AgAlO<sub>2</sub> in P6<sub>3</sub>/mmc, No. 194, (21-30) surface by r2SCAN+U+rVV10 → surface energy 1.54 J/m²
ScAl<sub>2</sub>CON in R-3m, No. 166 by r2SCAN → crystal density 3.51 g/cm3, decomposition energy ΔE<sub>d</sub> (compound minus competing phases) 24 meV atom⁻¹, energy of cohesion 6.22 eV/atom
Li2CdSb in Fm-3m, (111) surface by r2SCAN+rVV10 → surface energy 0.54 J/m²
K2BaO2 in P-3m1 by r2SCAN → crystal density 3.87 g/cm3, decomposition energy ΔE<sub>d</sub> (compound minus competing phases) 39 meV atom⁻¹, energy of cohesion 3.64 eV/atom